DFT results

The reaction O-H* + Ru(dmpd)2 → O-Ru(dmpd)* + Hdmpd (Ru(dmpd)2 = bis(2,4-dimethylpentadienyl)ruthenium) at a full inhibitor layer of acetic acid (bound by AcOH + OH* → C2H3O2* + H2O; 3.4 per nm²), less one molecule per cell, on amorphous SiO2 with 4.1 OH per nm² (1.45 nm² cell) was studied in r2SCAN+rVV10 (remark: a spectator ligand has slipped on or left its metal; an unconfirmed saddle; one patch of a glass that a learned potential made; the slab has a lower form), where its Bader charge of the reacting O atom at the transition state equals -1.49 e, its Bader charge of the reacting H atom at the transition state equals 0.40 e, its Bader charge of the reacting Ru atom at the transition state equals 0.93 e and its Bader charge of the reacting C atom at the transition state equals -0.24 e.